{"compound": "Ba2Ac2O4IBr", "space_group": "Amm2", "method": "HISS", "remark": "doubtful: it includes the strain energy of another functional's geometry", "energy of mixing from BaAcO2I and BaAcO2Br in the I4mm structure [meV/atom]": 2.717}